DFT results

* amorphous SiO2 (low density), one Kr atom: PBE0-D3(BJ) on r2SCAN+rVV10 geometries (remark: not checked against measurements; the glass is a bond-switching model) barrier to permeation (highest point of the easiest path through the glass, relative to the free gas, median over 5 cells) 0.14 eV, barrier to diffusion (highest point of the easiest path through the glass, relative to the lowest site, median over 5 cells) 0.47 eV